First-principles data

* yttrium titanium iridium germanide (Y2TiIr4Ge3) in P-4m2: r2SCAN Fermi-level density of states 0.51 per eV per atom
* lanthanum rhodium arsenide (LaRhAs) in P-6m2: r2SCAN Fermi-level density of states 0.65 per eV per atom
* calcium nickel gallium germanide (Ca3NiGa3Ge2) in P-62m: r2SCAN Fermi-level density of states 0.27 per eV per atom
* gadolinium iron silicide (Gd2Fe3Si5) in P4/mnc: r2SCAN Fermi-level density of states 0.24 per eV per atom